DFT results

At the PBEsol level, La3SrTe4(201) [Cmmm] shows a surface energy per unit area of 0.4 J/m^2.
At the r2SCAN+rVV10 level, the (102) surface of Ag2GaAlTe4 [I-4] shows a surface energy per unit area of 0.5 J/m^2.